With TM, we obtain for hexagonal Mg2Ga in P6_3/mmc a density of states within about 0.2 eV of the Fermi level of 0.371 states/eV per atom.

Calculations on tetragonal GaAl2N3 in P4/nmm (-1.2% biaxial strain in the (110) plane) with DFT-PBEsol (remark: without LO-TO splitting) yield a highest zone-center phonon frequency of 819 cm⁻¹.

With DFT-HSE06, we obtain for hexagonal VCoGe in P6_3/mmc (-2.4% biaxial strain in the (0001) plane) (remark: doubtful: the average over energy may be far from the value at the Fermi level itself, and can even change the other way) a density of states within about 0.2 eV of the Fermi level of 0.670 states/eV per atom.

Calculations on tetragonal LaNi2Ge2 in I4/mmm with DFT-r2SCAN yield a volume of 17.3 Å³ per atom.

Calculations on Ba2N2F in C2/c (-1% biaxial strain in the (001) plane) with DFT-r2SCAN (remark: without LO-TO splitting) yield a highest zone-center phonon frequency of 1320 cm⁻¹.

Calculations on KBaSb in P4/nmm with DFT-PBEsol (remark: doubtful) yield a mean electronic relative permittivity of 6.858 and a long-wavelength refractive index (mean over directions) of 2.619.

Calculations on rhombohedral Mn2NiMoO6 in R3 with r2SCAN-L (remark: doubtful: it includes the strain energy of another functional's geometry) yield a formation energy of -1.71 eV per atom.

Calculations on monoclinic V3GaO8 in Cm (-3.6% uniaxial strain along [010]) with r2SCANh yield a volume of 11.3 Å³ per atom.

Calculations on tetragonal LaScGa2 in P4/mmm (-0.5% uniaxial strain along [001]) with DFT-r2SCAN yield a lattice constant a of 3.556 Å, a lattice constant c of 7.088 Å, a density of 5.989 g/cm³, a mean distance to the nearest neighbour of 2.993 Å, a shortest distance from La to its first shell of neighbours of 3.273 Å and a longest distance from La to its first shell of neighbours of 3.556 Å.

With DFT-PBEsol, we obtain for orthorhombic Ta2CSi in Pmn2_1 a density of states within about 0.2 eV of the Fermi level of 0.320 states/eV per atom, a shear modulus (Hill average) of 104.8 GPa, a Young's modulus (Hill average) of 268.4 GPa, a Poisson's ratio (Hill average) of 0.281, a longitudinal speed of sound in a polycrystal of 5.341 km/s and a transverse speed of sound in a polycrystal of 2.949 km/s.

With DFT-r2SCAN, we obtain for Al3BP3As in Pmm2 (+1% biaxial strain in the (001) plane) an energy relative to the unstrained cell of 1.849 meV/atom and a mean in-plane stress, positive in tension of 1.591 GPa.

With DFT (LDA), we obtain for trigonal SrAg2Se2 in P-3m1 a formation energy of -0.87 eV per atom.

Calculations on tetragonal VPd2Pt in P4/mmm with DFT-PBEsol yield a bulk modulus of 233 GPa.

Calculations on CsY2TlSe4 in P-6m2 with DFT-PBEsol yield a lowest optical phonon at the zone centre (negative if imaginary) of 37.46 cm⁻¹.

Calculations on tetragonal YCo2P2 in I4/mmm (-0.8% biaxial strain in the (100) plane) with DFT-r2SCAN yield a net magnetic moment of 0.32 μB per atom.

With GFN1-xTB (tight binding), we obtain for trigonal Al6As5Sb in P3m1 (-1.5% biaxial strain in the (0001) plane) an energy relative to the unstrained cell of 4.117 meV/atom and a mean in-plane stress, positive in tension of -2.024 GPa.